Calculated properties

[r²SCAN] orthorhombic vanadium sulfide VS (Pnma), shear strain of +0.75% between the [001] and [100] directions: calculated band gap = 0.0 eV
[r2SCAN+rVV10] hexagonal ZrMoS₂Te₂ (P-6m2): mean density of states in a window of roughly ±0.2 eV centred on E_F = 0.552 states/eV per atom, maximum local spin moment = 0.018 μB
[HSE06] orthorhombic Mg₃Hf₂TiIr₃Al₃ (Imm2), +0.75% biaxial strain parallel to (001): calculated direct band gap = 1.774 eV
[r2SCAN+D3(BJ)] orthorhombic gallium sulfide GaS (Fmm2): formation energy per atom = -0.8 eV atom⁻¹ [experiment: GaS (P63/mmc): formation enthalpy -196 kJ/mol]
[r²SCAN] SnHfO3 (P21/m): mass density = 8.016 g/cm^3, mean nearest-neighbor separation = 2.126 Å, lattice parameter a = 5.379 Å, lattice parameter b = 3.388 Å, c-axis lattice parameter = 8.072 Å, lattice angle β of the conventional cell = 103.5 °
[PBEsol] cubic MgSeO (P2₁3): speed of sound (shear waves, polycrystal) = 3.130 km s⁻¹, Debye temperature from elastic constants = 424.0 K
[PBEsol] cubic CuPF₆ (Fm-3m): isotropic Poisson ratio (VRH) = 0.451, longitudinal wave velocity of the polycrystalline aggregate = 4.070 km s⁻¹, speed of sound (shear waves, polycrystal) = 1.211 km s⁻¹, Debye temperature from elastic constants = 170.6 K
[PBEsol] orthorhombic In-Zn compound In₅Zn (Cmmm): average volume per atom = 24 Å3/atom
[LAK] tetragonal BaTeSe₂ (P4mm) (remark: doubtful: the k-points may have missed a band edge, or a crossing of bands): mean density of states in a window of roughly ±0.2 eV centred on E_F = 0.015 states/eV per atom
[WC] trigonal TiSiC₂ (P3m1), at a pressure of 9 GPa: average volume per atom = 11 Å3/atom
[LDA] hexagonal Sc-Cu-In compound ScCu₂In₃ (P6/mmm): calculated band gap = 0.0 eV
[optB88-vdW] monoclinic HfNbSi₄C₆ (Cm): mean density of states in a window of roughly ±0.4 eV centred on E_F = 0.312 states/eV per atom
[MS-B86bl] tetragonal zirconium copper silicide ZrCuSi₂ (P4/nmm): average volume per atom = 15 Å3/atom
[HSE12] tetragonal Ba-Ag-Au-Ga compound BaAgAu₂Ga (I-4m2): mean density of states in a window of roughly ±0.2 eV centred on E_F = 0.339 states/eV per atom
[WC] bcc Ta, +2.4% strain along [111], no Poisson relaxation: ρ_0λ within the basal plane = 4.305 10⁻¹⁶ Ω m², (ρλ)_c = 4.235 10⁻¹⁶ Ω m²
[LDA] monoclinic CdHgSeTe (Pm): average volume per atom = 30 Å3/atom
[MACE-MPA-0 (machine-learned potential)] MoFe4 (I4/m): Voigt–Reuss–Hill shear modulus = 73.68 GPa, VRH-averaged elastic modulus E = 196.5 GPa, elastic stiffness constant C11 = 284.9 GPa, elastic stiffness constant C12 = 118.2 GPa, elastic stiffness constant C13 = 175.0 GPa, elastic stiffness constant C33 = 266.1 GPa
[PBEsol+DMFT] tetragonal rhodium boride RhB (I4₁md): calculated band gap = 0.0 eV
[HSE06] cubic titanium silver sulfide TiAg₃S₄ (P-43m): calculated band gap = 0.0 eV
[PBEsol] rhombohedral Al₇PAs₆ (R3m): speed of sound (shear waves, polycrystal) = 3.383 km s⁻¹, Debye temperature from elastic constants = 397.1 K
[LAK] tetragonal tungsten vanadium silicide WVSi₂ (P4mm): mean density of states in a window of roughly ±0.2 eV centred on E_F = 0.450 states/eV per atom, mean magnitude of the group velocity on the Fermi surface = 3.947 10⁵ m/s
[LDA] monoclinic platinum aluminum fluoride PtAlF₆ (C2/m) (remark: doubtful: it includes the strain energy of another functional's geometry): formation energy per atom = -2.4 eV atom⁻¹
[HSE06] tetragonal Fe-Au-Ni compound FeAuNi (I4mm): mean density of states in a window of roughly ±0.2 eV centred on E_F = 0.296 states/eV per atom, spin polarization ratio near the Fermi energy = -36.24 %, Voigt–Reuss–Hill shear modulus = 49.76 GPa, VRH-averaged elastic modulus E = 131.9 GPa, elastic stiffness constant C11 = 272.5 GPa, elastic stiffness constant C12 = 38.23 GPa
[HSE06] tetragonal Ga₄BAs₅ (I-4m2), -2% uniaxial deformation along [100]: average volume per atom = 21 Å3/atom